Calculated properties

LAK + Boltzmann transport with a constant mean free path run on Ti2AlC MAX phase [P63/mmc], r2SCAN structure (remark: the same calculation in r2SCAN missed its lab check; so anisotropic that a polycrystal's value can lie far from the mean) finished: apparent charge-carrier density from the modulus of the mean Hall constant at 295 K = 4.59 ×10²² cm⁻³, 295 K Hall mobility per nm of MFP = 0.832 cm²/Vs
PBEsol + Boltzmann transport with a constant mean free path run on RbGa7 [#166], r2SCAN structure (remark: the same calculation in r2SCAN missed its lab check; so anisotropic that a polycrystal's value can lie far from the mean) finished: apparent charge-carrier density from the modulus of the mean Hall constant at 295 K = 0.138 ×10²² cm⁻³, 295 K Hall mobility per nm of MFP = 10.3 cm²/Vs
PBEsol + Boltzmann transport with a constant mean free path run on Y3ReB7 [#63], r2SCAN structure, axes a < c < b (remark: the same calculation in r2SCAN missed its lab check; the mean Hall coefficient's sign depends on the scattering that is assumed) finished: apparent charge-carrier density from the modulus of the mean Hall constant at 295 K = 2.55 ×10²² cm⁻³, 295 K Hall mobility per nm of MFP = 0.669 cm²/Vs
r2SCAN + Boltzmann transport with a constant mean free path run on 3R-Ta2CS2, r2SCAN structure (remark: this method missed its lab check; without dispersion, so weakly bound layers or chains may lie too far apart; the bands' parts of the mean Hall coefficient nearly cancel, so unequal scattering could change even its sign; so anisotropic that a polycrystal's value can lie far from the mean; numerically unsure, as it hardly conducts in one direction) finished: apparent charge-carrier density from the modulus of the mean Hall constant at 295 K = 6.03 ×10²² cm⁻³
HSE06 + Boltzmann transport with a constant mean free path run on half-Heusler ZrNiBi, r2SCAN structure (remark: the same calculation in r2SCAN missed its lab check) finished: apparent charge-carrier density from the modulus of the mean Hall constant at 295 K = 2.60 ×10²² cm⁻³, 295 K Hall mobility per nm of MFP = 1.87 cm²/Vs
r2SCAN + Boltzmann transport with a constant mean free path run on Tl [P63/mmc], r2SCAN structure (remark: this method missed its lab check) finished: apparent charge-carrier density from the modulus of the mean Hall constant at 295 K = 5.23 ×10²² cm⁻³, 295 K Hall mobility per nm of MFP = 1.05 cm²/Vs
HSE06 + Boltzmann transport with a constant mean free path run on ScNiSn [#62], r2SCAN structure, axes b < a < c (remark: the same calculation in r2SCAN missed its lab check; so anisotropic that a polycrystal's value can lie far from the mean) finished: apparent charge-carrier density from the modulus of the mean Hall constant at 295 K = 1.71 ×10²² cm⁻³, 295 K Hall mobility per nm of MFP = 2.06 cm²/Vs
r2SCAN + spin-orbit coupling + Boltzmann transport with a constant mean free path run on LaIr2Si2 [#129], r2SCAN structure (remark: the same calculation in r2SCAN missed its lab check; so anisotropic that a polycrystal's value can lie far from the mean) finished: apparent charge-carrier density from the modulus of the mean Hall constant at 295 K = 4.07 ×10²² cm⁻³, 295 K Hall mobility per nm of MFP = 0.933 cm²/Vs
PBEsol + Boltzmann transport with a constant mean free path run on LaPt2Ge2 [#14], r2SCAN structure, axes b < c < a (remark: the same calculation in r2SCAN missed its lab check; so anisotropic that a polycrystal's value can lie far from the mean) finished: apparent charge-carrier density from the modulus of the mean Hall constant at 295 K = 7.34 ×10²² cm⁻³, 295 K Hall mobility per nm of MFP = 0.412 cm²/Vs
LAK + Boltzmann transport with a constant mean free path run on LuTe3 [#63], r2SCAN structure, axes a < c < b (remark: the same calculation in r2SCAN missed its lab check; without dispersion, so weakly bound layers or chains may lie too far apart; so anisotropic that a polycrystal's value can lie far from the mean; numerically unsure, as it hardly conducts in one direction) finished: apparent charge-carrier density from the modulus of the mean Hall constant at 295 K = 1.82 ×10²² cm⁻³
r2SCAN + Boltzmann transport with a constant mean free path run on MoNiP [#189], r2SCAN structure (remark: this method missed its lab check) finished: apparent charge-carrier density from the modulus of the mean Hall constant at 295 K = 1.08 ×10²² cm⁻³, 295 K Hall mobility per nm of MFP = 3.51 cm²/Vs
PBEsol + Boltzmann transport with a constant mean free path run on perovskite-type ScRh3B, r2SCAN structure (remark: the same calculation in r2SCAN missed its lab check) finished: apparent charge-carrier density from the modulus of the mean Hall constant at 295 K = 4.90 ×10²² cm⁻³, 295 K Hall mobility per nm of MFP = 1.05 cm²/Vs
r2SCAN + spin-orbit coupling + Boltzmann transport with a constant mean free path run on Li2Tl [#63], r2SCAN structure, axes a < c < b (remark: the same calculation in r2SCAN missed its lab check) finished: apparent charge-carrier density from the modulus of the mean Hall constant at 295 K = 6.44 ×10²² cm⁻³, 295 K Hall mobility per nm of MFP = 0.560 cm²/Vs
HSE06 + Boltzmann transport with a constant mean free path run on La4C5Cl2 [#12], r2SCAN structure, axes b < c < a (remark: the same calculation in r2SCAN missed its lab check) finished: apparent charge-carrier density from the modulus of the mean Hall constant at 295 K = 1.32 ×10²² cm⁻³, 295 K Hall mobility per nm of MFP = 1.55 cm²/Vs
PBEsol + Boltzmann transport with a constant mean free path run on LuAuAl [#189], r2SCAN structure (remark: the same calculation in r2SCAN missed its lab check; so anisotropic that a polycrystal's value can lie far from the mean) finished: apparent charge-carrier density from the modulus of the mean Hall constant at 295 K = 1.36 ×10²² cm⁻³, 295 K Hall mobility per nm of MFP = 2.78 cm²/Vs
PBEsol + Boltzmann transport with a constant mean free path run on LaRhAs [#109], r2SCAN structure (remark: the same calculation in r2SCAN missed its lab check) finished: apparent charge-carrier density from the modulus of the mean Hall constant at 295 K = 2.23 ×10²² cm⁻³, 295 K Hall mobility per nm of MFP = 1.28 cm²/Vs
LAK + Boltzmann transport with a constant mean free path run on BaIr2In9 [#191], r2SCAN structure (remark: the same calculation in r2SCAN missed its lab check) finished: apparent charge-carrier density from the modulus of the mean Hall constant at 295 K = 0.499 ×10²² cm⁻³, 295 K Hall mobility per nm of MFP = 2.92 cm²/Vs
LAK + Boltzmann transport with a constant mean free path run on Lu4NiGa12 [Im-3m], r2SCAN structure (remark: the same calculation in r2SCAN missed its lab check; the mean Hall coefficient's sign depends on the scattering that is assumed) finished: apparent charge-carrier density from the modulus of the mean Hall constant at 295 K = 0.811 ×10²² cm⁻³, 295 K Hall mobility per nm of MFP = 2.43 cm²/Vs
HSE06 + Boltzmann transport with a constant mean free path run on CaNi2Si2 [#139], r2SCAN structure (remark: the same calculation in r2SCAN missed its lab check) finished: apparent charge-carrier density from the modulus of the mean Hall constant at 295 K = 13.9 ×10²² cm⁻³, 295 K Hall mobility per nm of MFP = 0.479 cm²/Vs
HSE06 + Boltzmann transport with a constant mean free path run on Nb3Se4 [#176], r2SCAN structure (remark: the same calculation in r2SCAN missed its lab check; the mean Hall coefficient's sign depends on the scattering that is assumed; so anisotropic that a polycrystal's value can lie far from the mean; numerically unsure, as it hardly conducts in one direction) finished: apparent charge-carrier density from the modulus of the mean Hall constant at 295 K = 0.234 ×10²² cm⁻³
HSE06 + Boltzmann transport with a constant mean free path run on PdAl [#198], r2SCAN structure (remark: the same calculation in r2SCAN missed its lab check) finished: apparent charge-carrier density from the modulus of the mean Hall constant at 295 K = 0.866 ×10²² cm⁻³, 295 K Hall mobility per nm of MFP = 3.96 cm²/Vs
HSE06 + Boltzmann transport with a constant mean free path run on LiCaPb [#187], r2SCAN structure (remark: the same calculation in r2SCAN missed its lab check) finished: apparent charge-carrier density from the modulus of the mean Hall constant at 295 K = 0.425 ×10²² cm⁻³, 295 K Hall mobility per nm of MFP = 4.23 cm²/Vs
r2SCAN + spin-orbit coupling + Boltzmann transport with a constant mean free path run on ZrNiAl [#189], r2SCAN structure (remark: the same calculation in r2SCAN missed its lab check; so anisotropic that a polycrystal's value can lie far from the mean) finished: apparent charge-carrier density from the modulus of the mean Hall constant at 295 K = 0.265 ×10²² cm⁻³
HSE06 + Boltzmann transport with a constant mean free path run on Zr5Sn3S [P63/mcm], r2SCAN structure (remark: the same calculation in r2SCAN missed its lab check; so anisotropic that a polycrystal's value can lie far from the mean) finished: apparent charge-carrier density from the modulus of the mean Hall constant at 295 K = 12.4 ×10²² cm⁻³, 295 K Hall mobility per nm of MFP = 0.165 cm²/Vs
PBEsol + Boltzmann transport with a constant mean free path run on TiNiSi-type ScRuSi, r2SCAN structure, axes b < a < c (remark: the same calculation in r2SCAN missed its lab check; so anisotropic that a polycrystal's value can lie far from the mean) finished: apparent charge-carrier density from the modulus of the mean Hall constant at 295 K = 1.59 ×10²² cm⁻³, 295 K Hall mobility per nm of MFP = 2.87 cm²/Vs
PBEsol + Boltzmann transport with a constant mean free path run on La7Ni16 [I-42m], r2SCAN structure (remark: the same calculation in r2SCAN missed its lab check) finished: apparent charge-carrier density from the modulus of the mean Hall constant at 295 K = 2.31 ×10²² cm⁻³, 295 K Hall mobility per nm of MFP = 0.828 cm²/Vs
r2SCAN + spin-orbit coupling + Boltzmann transport with a constant mean free path run on CaGa [#63], r2SCAN structure, axes a < c < b (remark: the same calculation in r2SCAN missed its lab check; the lattice has imaginary phonons at 295 K in one or more functionals; so anisotropic that a polycrystal's value can lie far from the mean) finished: apparent charge-carrier density from the modulus of the mean Hall constant at 295 K = 1.33 ×10²² cm⁻³, 295 K Hall mobility per nm of MFP = 2.56 cm²/Vs
LAK + Boltzmann transport with a constant mean free path run on Zr2Ni2In [P4/mbm], r2SCAN structure (remark: the same calculation in r2SCAN missed its lab check; so anisotropic that a polycrystal's value can lie far from the mean) finished: apparent charge-carrier density from the modulus of the mean Hall constant at 295 K = 1.58 ×10²² cm⁻³, 295 K Hall mobility per nm of MFP = 2.54 cm²/Vs
r2SCAN + Boltzmann transport with a constant mean free path run on fcc La, r2SCAN structure (remark: this method missed its lab check; the structure isn't fully relaxed; the lattice has imaginary phonons at 295 K in one or more functionals) finished: apparent charge-carrier density from the modulus of the mean Hall constant at 295 K = 52.3 ×10²² cm⁻³, 295 K Hall mobility per nm of MFP = 0.147 cm²/Vs
r2SCAN + Boltzmann transport with a constant mean free path run on Zr5Sn3N [P63/mcm], r2SCAN structure (remark: this method missed its lab check) finished: apparent charge-carrier density from the modulus of the mean Hall constant at 295 K = 0.933 ×10²² cm⁻³, 295 K Hall mobility per nm of MFP = 2.61 cm²/Vs
r2SCAN + Boltzmann transport with a constant mean free path run on trigonal PtBi2 [#157], r2SCAN structure (remark: this method missed its lab check; without dispersion, so weakly bound layers or chains may lie too far apart) finished: apparent charge-carrier density from the modulus of the mean Hall constant at 295 K = 0.774 ×10²² cm⁻³, 295 K Hall mobility per nm of MFP = 2.76 cm²/Vs
r2SCAN + spin-orbit coupling + Boltzmann transport with a constant mean free path run on Mo2N [I41/amd], r2SCAN structure (remark: the same calculation in r2SCAN missed its lab check; the lattice has imaginary phonons at 295 K in one or more functionals) finished: apparent charge-carrier density from the modulus of the mean Hall constant at 295 K = 3.94 ×10²² cm⁻³, 295 K Hall mobility per nm of MFP = 1.92 cm²/Vs